Simulation summary

Calculations on the point defect $\mathrm{N_{C}}$ in V$_3$Al$_2$C [P4$_1$32, no. 213] (1 in 4) with r²SCAN+D3(BJ)-ATM yield a substitution energy of -1.48 eV.
With HSE06, we obtain for CaZn$_2$AlSi [Imm2, no. 44] (remark: doubtful: it includes the strain energy of another functional's geometry) an energy of formation of -0.32 eV per atom.